Formula & Space group & Method & Remark & E$_{form}$ [eV/atom] \\
\hline
In3AlSbN3 & Pmm2 & HSE06 & - & 0.1 \\
tetragonal ZrTiPd & P4/nmm, No. 129 & rev-vdW-DF2 & - & -0.5 \\
trigonal AlPbTe$_{3}$ & P$\bar{3}$1m, No. 162 & SCAN & doubtful: it includes the strain energy of another functional's geometry & -0.2 \\
orthorhombic K$_{2}$Li$_{2}$TiS$_{4}$ & C222, No. 21 & LDA & - & -1.6 \\